First-principles data

With VASP (PBEsol with hybrid band edges), we obtain for SnS doped to 10^19 cm⁻³ with sodium, grown at 500 °C in 10^−2.5 bar of hydrogen with the anion chemical potential a fraction 1 of the way from the anion-poor to the anion-rich limit, and subsequently annealed at 275 °C (remark: hydrogen from H2 or its compound with the anion, whichever gives it the lower chemical potential) a log₁₀(p/cm⁻³) of 19.36, a log₁₀(compensating charge density/cm⁻³) of 12.64, a log₁₀(solubility/cm⁻³) of 20.23 and a supersaturation Δμ of -0.368 eV.
With VASP (PBEsol with hybrid band edges), we obtain for a crystal of GaAs grown at anion share 0 and a temperature of 1000 °C, with cadmium doping of 10^20.45 per cm³ a log₁₀(p/cm⁻³) of 19.80, an EA − EV of 0.0272 eV and a supersaturation Δμ of 0.684 eV.
With our DFT code (r²SCAN), we obtain for GaAs, doped with 10^18.85 cm⁻³ Be, grown at 1000 °C with anion share 0.25 a log₁₀(p/cm⁻³) of 18.85, a log₁₀(solubility/cm⁻³) of 20.44 and a supersaturation Δμ of -0.846 eV.
Calculations on BP, doped with 10^20.37 cm⁻³ Be, grown at 1100 °C with anion share 0.6 with VASP (PBEsol) yield a log₁₀(p/cm⁻³) of 20.37, an EA − EV of 0.0710 eV, a log₁₀(solubility/cm⁻³) of 19.40 and a supersaturation Δμ of 0.518 eV.
Calculations on a 4H-SiC crystal grown at 1900 °C (anion share 1) with Al incorporated at 10^18.75 cm⁻³ with HSE06 defect energies in mass action yield a log₁₀(p/cm⁻³) of 17.61, a log₁₀(compensating charge density/cm⁻³) of 13.72 and a supersaturation Δμ of -0.958 eV.
Calculations on WSe2, doped with 10^20.65 cm⁻³ Ta, grown at 1100 °C with anion share 0.65 and 10^−3 bar of hydrogen, annealed at 775 °C with VASP (PBEsol with hybrid band edges) yield a log₁₀(p/cm⁻³) of 20.65, an EA − EV of 0.158 eV, a log₁₀(solubility/cm⁻³) of 20.84 and a supersaturation Δμ of -0.125 eV.
With HSE (33% exact exchange) defect energies in mass action, we obtain for GaP doped to 10^17 cm⁻³ with beryllium, grown at 720 °C in 10^−1 bar of hydrogen with the anion chemical potential a fraction 0.3 of the way from the anion-poor to the anion-rich limit, and subsequently annealed at 550 °C a log₁₀(p/cm⁻³) of 16.98 and a supersaturation Δμ of -0.617 eV.
With our DFT code (r²SCAN), we obtain for Mg-doped CuGaO₂ (10^20.2 cm⁻³) grown at 1100 °C with an anion share of 0.4 and a Cu share of 1 a log₁₀(p/cm⁻³) of 19.97, a log₁₀(compensating charge density/cm⁻³) of 15.3 and a supersaturation Δμ of -0.746 eV.